Li–O in 4 nm of Ga24In12N36; drift-diffusion with HSE06 capture coefficients and radiative matrix elements; log10 of the internal quantum efficiency at 10 A/cm² 1.78 %
Ga25In11N36:Ba (30 nm thick); drift-diffusion with HSE06 capture coefficients and radiative matrix elements; log10 of the internal quantum efficiency at 10 A/cm² 1.47 %